Simulation summary

[G0W0 from r2SCAN + r2SCAN relaxation energies] cubic yttrium oxide (space group Ia-3, no. 206), Ge on the Y site, substitutional site 8a, coordination number 6 with O ligands, mean bond length at the site 2.28 Å (remark: the host's gap may be too narrow; not converged with the cell's size; not checked against measurements): charge-state transition level (+/-) referenced to the VBM = 3.94 eV
[hybrid DFT (HSE06)] m-zirconia, interstitial H atom, net magnetization 1 μB (q = 0), 0 μB (q = -1), metastable geometry for q = -1 (remark: one charge is never the lowest (negative U); a lower electronic state was found; such values missed their lab check): relaxation energy in charge state 0, from the equilibrium geometry of charge state -1 = 0.67 eV, Huang–Rhys factor in charge state 0, starting from the geometry of charge state -1 = 14, ħω_eff, charge state q = 0, along the 0/-1 configuration coordinate = 37 meV, relaxation energy in charge state -1, from the equilibrium geometry of charge state 0 = 0.46 eV, Huang–Rhys factor in charge state -1, starting from the geometry of charge state 0 = 8.8, ħω_eff, charge state q = -1, along the 0/-1 configuration coordinate = 34 meV
[rev-vdW-DF2] bare TiN(100), ordered monolayer of the phosphonic acid C2H7O3P (R-PO(OH)2 → RPO3H* + ½ H2, R = ethyl), 4.48 molecules per nm², 2 per cell (remark: not checked against measurements): average reaction energy per adsorbate (uncoated surface and gas as reference, negative = favourable) = -3.17 eV, ΔE_rxn per unit area (vs uncoated surface + gas, negative if exothermic) = -14.2 eV/nm², work function of the bare surface = 3.18 eV
[DFT (r2SCAN)] amorphous In-Ga-Zn oxide (In:Ga:Zn = 1:1:2), In atom (bonded to 5 O; to 6 O without the defect; 3.95 Å from the defect) at an O vacancy (charge +2; the missing O was bonded to 1 In, 1 Ga and 2 Zn; nearest metals Zn at 2.4 Å, In at 2.4 Å, Zn at 2.6 Å, Ga at 2.8 Å and Ga at 3.6 Å) (remark: not checked against measurements; a learned potential made the glass; includes a lasting rearrangement of the glass; without the cell's charged background, about 0.2 eV higher per unit of positive charge; with the core hole its sign may differ): initial-state In 1s core-level shift (CLS) from the mean In binding energy in the defect-free film = 0.15 eV, defect-induced initial-state shift in the In 1s binding energy of the same atom = 0.17 eV
[PBEsol on HSE06 geometries] model of the nitrided Si(001)–SiO2 interface, N dangling bond (backed by two Si) with S in place of the N (charge 0; 2.1 Å into the amorphous SiO2 from the interface; nearest its centre are S at 0.0 Å, Si at 2.1 Å and Si at 2.1 Å) in a stack (remark: atoms' shifts narrowly missed their lab check; one small model of the interface): defect-induced Si 2p BE shift without final-state effects (mean of 2 atoms 2.1 Å from the defect center) = 0.30 eV, defect-induced initial-state O 1s binding-energy shift for one atom 2.9 Å from the defect center (lower-valued of 2 site types at that distance) = -0.01 eV, defect-induced ΔEB(O 1s) (initial state, one atom 2.9 Å from the defect center, higher of 2 distinct values there) = 0.14 eV, initial-state contribution to the defect-induced O 1s binding-energy shift ΔEB of an individual atom 3.0 Å from the defect center (algebraically 3rd highest of 3 distinct shifts at that distance) = -0.18 eV, defect-induced chemical shift of the oxygen 1s binding energy (initial state, one atom, 2nd highest value among 3 environments at 3.0 Å from the defect centre) = 0.07 eV, defect-induced chemical shift of the oxygen 1s binding energy (initial state, one atom, highest value among 3 environments at 3.0 Å from the defect centre) = 0.16 eV
[hybrid DFT (HSE06)] AuCu3-type YPd3, r2SCAN lattice parameters and atomic positions: ballistic-limit conductance per cross-sectional area, current crossing the (001) plane = 0.414 ×10¹⁵ S/m², ballistic-limit conductance per cross-sectional area, current crossing the (110) plane = 0.446 ×10¹⁵ S/m², ballistic-limit conductance per cross-sectional area, current crossing the (111) plane = 0.474 ×10¹⁵ S/m²
[collision theory for hard spheres 5 Å across] the gas-phase oxidative addition Ru(CH2CHCHCH2)(CO)2 + HI → RuH(CH2CHCHCH2)I(CO)2 (remark: not checked against measurements; no saddle was found, and the real rate may be far lower; may be far slower at low pressure): upper limit to log₁₀ k at 100 °C (high-pressure limit, k in cm³ molecule⁻¹ s⁻¹) = -9.6, upper limit to log₁₀ k at 200 °C (high-pressure limit, k in cm³ molecule⁻¹ s⁻¹) = -9.6, upper limit to log₁₀ k at 300 °C (high-pressure limit, k in cm³ molecule⁻¹ s⁻¹) = -9.5, upper limit to log₁₀ k at 400 °C (high-pressure limit, k in cm³ molecule⁻¹ s⁻¹) = -9.5
[RPBE] tungsten (space group Im-3m, no. 229), tensile loading in the [210] direction, uniaxial stress state (remark: not checked against measurements): critical engineering strain εc at peak tensile stress = 12.5 %
[DFT (r2SCAN)] the fcc Rh(111) / fcc Ir(111) junction, the lowest in energy of 3 small samples, listed from the bottom up, strained by up to 0.6%, close-packed rows parallel, with about 50% of the atoms exchanged at random between the two interfacial planes (remark: the mixing is imposed, and needn't be stable): net Bader charge per unit area of the lower Rh = 1.4 e/nm², electrons lost per unit area by the upper Ir (Bader analysis, negative if gained) = -1.4 e/nm²
[RPBE//r2SCAN+rVV10] hydroxylated α-quartz SiO2(0001) with 9.7 geminal silanols per nm², after adsorption of 4.2 HCl per nm², removal of one surface atom as H2O(g), 1.44 nm² surface cell (remark: not checked against measurements; an upper bound): energy cost of removal at the easiest site found, with any ligands abstracted from the surface = 0.68 eV
[DFT (r2SCAN)] NaSi6 (space group Cmcm, no. 63), r2SCAN-relaxed structure, a < b < c: ballistic-limit conductance per cross-sectional area, current crossing the (111) plane = 0.424 ×10¹⁵ S/m²
[ωB97X-D3(BJ)] gaseous CoOCl2⁺, quintet, rearranged, cation of: dichlorooxocobalt: distance between Co and O = 1.625 Å, smallest Co–Cl separation = 2.372 Å
[scalar-relativistic r2SCAN] sulfur–tin neutral-atom pair in isolation, ΔE = E_pair − ΣE_atom, lowest electronic state identified (remark: not checked against measurements): interaction potential at an internuclear distance of 1.2 Å = 54.18 eV, interaction potential at an internuclear distance of 1.3 Å = 35.08 eV, interaction potential at an internuclear distance of 1.4 Å = 21.68 eV, interaction potential at an internuclear distance of 1.5 Å = 12.26 eV, interaction potential at an internuclear distance of 1.6 Å = 5.745 eV, interaction potential at an internuclear distance of 1.8 Å = -1.552 eV
[ωB97M-V//ωB97X-D3(BJ)] the gas-phase dissociation Ga(vinyl)2⁻ → Ga(vinyl)⁻ + C2H3 (remark: not checked against measurements): E_diss at 0 K = 3.02 eV
[rev-vdW-DF2] hydroxylated (001) surface of monoclinic HfO2 with 7.6 bridging OH groups per nm², band of the antisymmetric deformation of CH3 bonded to Si (6 modes per cell) at the reacting site after the step O-H* + SiMe3(NMe2) → O-SiMe3* + HNMe2, cell area 1.1 nm² (remark: not checked against measurements; the product may have lower forms): infrared band strength per cell for out-of-plane polarisation = 7.0 km/mol
[DFT (r2SCAN)] palladinite (palladium oxide), r2SCAN lattice parameters and atomic positions (remark: it has a gap, or nearly one, in some functional, so may be no metal): ballistic-limit conductance per cross-sectional area, current crossing the (001) plane = 0.0883 ×10¹⁵ S/m², ballistic-limit conductance per cross-sectional area, current crossing the (100) plane = 0.118 ×10¹⁵ S/m², ballistic-limit conductance per cross-sectional area, current crossing the (110) plane = 0.122 ×10¹⁵ S/m², ballistic-limit conductance per cross-sectional area, current crossing the (101) plane = 0.114 ×10¹⁵ S/m², ballistic-limit conductance per cross-sectional area, current crossing the (111) plane = 0.120 ×10¹⁵ S/m²